First-principles data

Q: What does r2SCAN meta-GGA give for monoclinic BiY6Se3S2 in C2/m, #12?
A: The resistivity times mean free path along worst axis is 34.3 ×10⁻¹⁶ Ω m².

Task: estimate the r2SCAN+U result for tetragonal Cu3AgK4F12 in I4/mmm, #139.
Answer: electrons per atom (filled shells, F 2p) 5.7 and band centre from the valence band top (filled shells, F 2p) -3.34 eV

Q: What does r2SCAN meta-GGA give for CuAgAu4Zn2 in R-3m?
A: The reflectance (450 nm) is 47 %, the reflectance (550 nm) is 80 %, the reflectance (633 nm) is 93 % and the reflectance (650 nm) is 94 %.

Task: estimate the r2SCAN+rVV10 result for monoclinic C5H5BBrNO2 in P21/c, #14.
Answer: hole mass (along b) 0.93 m_e, hole mass (at 2° from [10−1]) 5.2 m_e and hole mass (at 27° from the normal to the bc plane) 11 m_e

Q: What does r2SCAN meta-GGA give for tetragonal CuPdBaSi2 in I-4m2, #119?
A: The permittivity at 633 nm (ε1) is -3.8 and the permittivity at 633 nm (ε2) is 9.8.

Q: What does r2SCAN meta-GGA give for tetragonal TaCsCl2F4 in P42/mcm, #132?
A: The nearest neighbours (Ta–F) is 1.90 Å, the nearest neighbours (Ta–Cl) is 2.37 Å and the nearest neighbours (Cs–F) is 3.24 Å.

Task: estimate the r2SCAN meta-GGA result for orthorhombic Ta5Ti5P6 in Amm2, #38.
Answer: resistivity times mean free path along worst axis 32.1 ×10⁻¹⁶ Ω m²

Q: What does r2SCAN meta-GGA give for monoclinic cobalt distannide (CoSn2) in C2/m, #12?
A: The net moment is 0.3 μB per atom.

Task: estimate the r2SCAN+rVV10 result for C6H18I4N2Pb in P21/c.
Answer: mean electron mass 0.46 electron masses

Q: What does r2SCAN+rVV10 shifted to the HSE06 gap give for orthorhombic PdFr2P2 in Cmcm, #63?
A: The refractive index at long wavelengths is 2.68, the electronic permittivity is 7.20, the refractive index at 589 nm is 3.89, the birefringence at long wavelengths is 0.420, the birefringence at 589 nm is 1.796 and the onset of direct absorption at 1 per μm is 2.07 eV.

Q: What does r2SCAN meta-GGA give for monoclinic Co4GeAs3 in Pm, #6?
A: The plasma frequency is 3.11 eV, the rms Fermi velocity is 3.67 ×10⁵ m/s, the resistivity times mean free path is 20.8 ×10⁻¹⁶ Ω m², the lowest plasma frequency is 2.61 eV, the highest plasma frequency is 3.84 eV and the resistivity times mean free path along best axis is 14.9 ×10⁻¹⁶ Ω m².

Q: What does r2SCAN meta-GGA give for Y3Co2Ag in P4/mmm?
A: The resistivity times mean free path along worst axis is 51.6 ×10⁻¹⁶ Ω m².

Q: What does r2SCAN+rVV10 give for BaB2Se4 in Cccm?
A: The shear modulus is 19.3 GPa, the Young's modulus is 49.8 GPa, the Poisson ratio is 0.29, the density is 4.63 g/cm³, the hydrostatic bulk modulus is 37.2 GPa and the universal anisotropy index is 1.4.

Task: estimate the r2SCAN meta-GGA result for rhombohedral Pt3Pd3Mn in R-3, #148.
Answer: electrons per atom (filled shells, Mn 3d) 5.4, band centre from the Fermi level (filled shells, Mn 3d) -2.88 eV, electrons per atom (filled shells, Pd 4d) 9.3, band centre from the Fermi level (filled shells, Pd 4d) -2.69 eV, electrons per atom (filled shells, Pt 5d) 9.0 and band centre from the Fermi level (filled shells, Pt 5d) -3.16 eV

Q: What does r2SCAN meta-GGA give for tetragonal Pd5MnSi in P4/mmm, #123?
A: The elastic constant (C11) is 229 GPa, the elastic constant (C12) is 144 GPa, the elastic constant (C13) is 129 GPa, the elastic constant (C33) is 235 GPa, the elastic constant (C44) is 66.1 GPa and the elastic constant (C66) is 95.1 GPa.

Task: estimate the r2SCAN meta-GGA result for rhombohedral BaZnSe2O8 in R-3, #148.
Answer: bulk modulus 54 GPa

Task: estimate the r2SCAN+U result for monoclinic Ti2FeCsO6 in C2/c, #15.
Answer: hole mass (along b) 9.7 m_e, hole mass (at 6° from a) 13 m_e and hole mass (at 6° from the normal to the ab plane) 31 m_e

Q: What does r2SCAN meta-GGA give for orthorhombic Ir3Rh2Mo3 in Immm, #71?
A: The resistivity times mean free path along worst axis is 12.6 ×10⁻¹⁶ Ω m².

Task: estimate the r2SCAN meta-GGA result for monoclinic MoWV in C2/m, #12.
Answer: electrons per atom (filled shells, V 3d) 3.9, band centre from the Fermi level (filled shells, V 3d) -1.72 eV, electrons per atom (filled shells, W 5d) 5.0, band centre from the Fermi level (filled shells, W 5d) -2.57 eV, electrons per atom (filled shells, Mo 4d) 5.3 and band centre from the Fermi level (filled shells, Mo 4d) -2.50 eV

Q: What does r2SCAN+U give for Pb2MgFeO6 in R3?
A: The sizes of spin moments (with spin-orbit coupling, Fe) is 3.93 μB.

Q: What does r2SCAN+U+rVV10 give for monoclinic C2H6FeO6 in P21/c, #14?
A: The mean Bader charge (Fe) is 1.55 e, the mean Bader charge (H) is 0.46 e, the mean Bader charge (C) is 1.69 e and the mean Bader charge (O) is -1.28 e.

Task: estimate the r2SCAN meta-GGA result for orthorhombic RuTa2Sc in Immm, #71.
Answer: shear modulus 81.6 GPa, Young's modulus 212 GPa, Poisson ratio 0.30, density 12.1 g/cm³, hydrostatic bulk modulus 173 GPa and universal anisotropy index 0.08

Task: estimate the r2SCAN meta-GGA result for orthorhombic Ga2MgLa6 in Immm, #71.
Answer: net moment 0.1 μB per atom

Task: estimate the r2SCAN+U result for monoclinic MoFeF5 in C2/c, #15.
Answer: mean electron mass 1.00 electron masses